DFT results

Formula	Space group	Method	Remark	E − E(P63/m) [meV atom⁻¹]
gamma-Si3N4	Fd-3m	GFN1-xTB (tight binding)	-	68.29
cubic Ge3N4	#220	DFT-LDA	-	27.64
cubic Sn3N4	#220	GGA-PBE	doubtful: it includes the strain energy of another functional's geometry	-9.50